Computed values

When the gas-phase dissociation ZrClI⁻ → ZrI⁻ + Cl is calculated with ωB97M-V//ωB97X-D3(BJ) (remark: not checked against measurements; a ground state's spin is unsure), the dissociation energy (T = 0 K) is 5.73 eV.